Calculated properties

- MnGeCl₄ [C2/m]: LDA+U magnetic moment 0.83 μB per atom
- GaMn₄C₂As [P6̄m2], at 3 GPa: PBEsol density of states within about 0.2 eV of the Fermi energy 0.572 states/eV per atom, spin polarisation of the electronic states near the Fermi level -24.28 %, maximum spin magnetic moment on a single atom 1.729 Bohr magnetons
- In₂CuAg₂Pd [P3m1]: LDA (remark: doubtful: it includes the strain energy of another functional's geometry) E_form -0.12 eV/atom
- ZnLi₂Br₂I₂ [P1]: LDA (remark: doubtful: it includes the strain energy of another functional's geometry) E_form -1.35 eV/atom
- ordered CuBTe₀.₂₅S₀.₂₅Se₁.₅ [P1]: r2SCAN atomic volume 17.1 Å³ per atom
- CaCsSbCl₆ [P312]: optB88-vdW average electron effective mass 1.12 mₑ
- Al₂ZnSe₄ [R3̄m], +3% biaxial strain in the (0001) plane: HSE06+D3 strain along the (0001) plane normal -1.576 %
- ordered PbCd₀.₅Zn₀.₅Se₂ [Pm], at 2 GPa: LAK theoretical minimum direct band gap 2.018 eV